ωB97M-V//ωB97X-D3(BJ) gives gaseous TiCl(OEt) (name: chloro(ethoxo)titanium) a Ti 4s contribution to the orbital occupied by the extra electron at the optimized anion geometry of 58 %, a Ti 3d contribution to the orbital occupied by the extra electron at the optimized anion geometry of 36 %, a contribution from outside the free atoms' occupied shells to the extra electron's orbital in the optimised anion of 5 % and an excess-electron orbital RMS radius (optimised anion) of 2.2 Å.